Calculated properties

Li2GdAlNb20O32 (space group P1, #1); r²SCAN; calculated energy band gap: 0.60 eV
SrHPO4 (space group P1); HSE06; calculated energy band gap: 7.06 eV
Ba3TiS5 (space group I4/mcm, #140); HSE06; calculated energy band gap: 2.25 eV
LuCdAsSe (space group P3m1, #156); r²SCAN+rVV10; calculated energy band gap: 1.37 eV
Sr8CrNb15O48 (space group P1, #1); r²SCAN; calculated energy band gap: 1.15 eV
anhydrous carnotite (KUVO6); DD-r²SCANH with spin-orbit coupling; calculated energy band gap: 4.83 eV
indium oxychloride (space group Pmmn, #59); HSE06; calculated energy band gap: 4.01 eV
YMn4Al7Te16 (space group P-4, #81); HSE06; calculated energy band gap: 1.93 eV
ZnBe3Te4 (space group P3m1, #156); r²SCAN+rVV10; calculated energy band gap: 2.00 eV
Hg6Ga2Se9 (space group P-4n2, #118); HSE06; calculated energy band gap: 0.81 eV
MgBe3Se3S (space group Pm, #6); r²SCAN+rVV10; calculated energy band gap: 3.86 eV
Cd3Si2I6F8 (space group P-3, #147); HSE06; calculated energy band gap: 3.46 eV
Mn2Cr(BO3)3 (space group C2/c, #15); HSE06; calculated energy band gap: 2.91 eV
Ba13Hg2Te13 (space group I4/mmm, #139); HSE06; calculated energy band gap: 1.66 eV
LiHTeO4 (space group Pc, #7); r²SCAN+D4; calculated energy band gap: 3.24 eV
double perovskite LiBa2ReO6 (space group Fm-3m, #225); HSE06; calculated energy band gap: 3.25 eV
PbSnGe2Se4 (space group Pm); HSE06; calculated energy band gap: 1.22 eV
TlBiO3 (space group Pca2_1, #29); HSE06; calculated energy band gap: 1.81 eV
CaV3O6 (space group P4_2/nmc, #137); r²SCAN; calculated energy band gap: 0.00 eV
BaSrAlTaO6 (space group F-43m); HSE06; calculated energy band gap: 5.20 eV
BiSb7Te12 (space group C2/m, #12); HSE06; calculated energy band gap: 0.48 eV
GaAlSe3 (space group Cc, #9); r²SCAN+rVV10; calculated energy band gap: 1.94 eV
Nb2WO8 (space group P21/m); HSE06; calculated energy band gap: 3.37 eV
CH3NH3InGe2Cl6 (space group P1); r²SCAN+rVV10; calculated energy band gap: 2.77 eV
Zn2Ti3O8 (space group P6_3mc, #186); DD-r²SCANH with spin-orbit coupling; calculated energy band gap: 4.51 eV
InGeAsO6 (space group P-31c); DD-r²SCANH with spin-orbit coupling; calculated energy band gap: 5.24 eV
Cd2Al2Te5 (space group C2, #5); G0W0 with spin-orbit coupling; calculated energy band gap: 2.44 eV
Ni6GeP2 (space group P-62c, #190); LDA; calculated energy band gap: 0.00 eV
Gd2MgSiO6 (space group P2_1/c, #14); HSE06; calculated energy band gap: 6.92 eV
RbY7Te20 (space group Cm); HSE06; calculated energy band gap: 0.00 eV
Mn3Sc2O6 (space group C2/m, #12); HSE06; calculated energy band gap: 3.50 eV
Sr4Th3Sn2As8 (space group P-3m1); HSEsol; calculated energy band gap: 0.00 eV